{"compound": "RbHSO4", "space_group": "P21/c", "method": "HSE06", "computed least direct gap [eV]": 7.42, "computed band gap with spin-orbit coupling [eV]": 7.42}
{"compound": "Rb2Pb2Te2S", "space_group": "C2/m, monoclinic", "method": "HSE06", "computed least direct gap [eV]": 1.58, "computed band gap with spin-orbit coupling [eV]": 0.92, "computed least direct gap with spin-orbit coupling [eV]": 1.15}
{"compound": "Tm2O2S", "space_group": "P-3m1, trigonal", "method": "r2SCAN", "remark": "4f levels left out", "computed least direct gap [eV]": 3.64}
{"compound": "Ba3GaAs3", "space_group": "Cmce, orthorhombic", "method": "r2SCAN+rVV10", "computed least direct gap [eV]": 0.77}
{"compound": "Gd2Te4SO14", "space_group": "P-1, triclinic", "method": "HSE06", "computed least direct gap [eV]": 4.90, "computed band gap with spin-orbit coupling [eV]": 4.83}
{"compound": "SnTeSe4", "space_group": "P2/m, monoclinic", "method": "HSE06", "computed least direct gap [eV]": 1.04, "computed band gap with spin-orbit coupling [eV]": 0.22, "computed least direct gap with spin-orbit coupling [eV]": 0.97}
{"compound": "ordered Cs0.5Rb0.5TlF2", "space_group": "P2/m, monoclinic", "method": "HSE06", "computed least direct gap [eV]": 4.50, "computed band gap with spin-orbit coupling [eV]": 4.29, "computed least direct gap with spin-orbit coupling [eV]": 4.29}
{"compound": "Ag2AlBSe4", "space_group": "I-4, tetragonal", "method": "HSE06", "computed least direct gap [eV]": 2.41, "computed band gap with spin-orbit coupling [eV]": 2.35}
{"compound": "CoMnSc2O6", "space_group": "P21/c, monoclinic", "method": "HSE06", "computed least direct gap [eV]": 3.02}
{"compound": "Rb2AgYF6", "space_group": "P21/c, monoclinic", "method": "HSE06", "computed least direct gap [eV]": 5.25, "computed band gap with spin-orbit coupling [eV]": 5.00}
{"compound": "MgReF6", "space_group": "R-3, rhombohedral", "method": "HSE06", "computed least direct gap [eV]": 5.74}
{"compound": "Cs2LiPS4", "space_group": "Fddd, orthorhombic", "method": "r2SCAN+rVV10", "computed least direct gap [eV]": 3.06}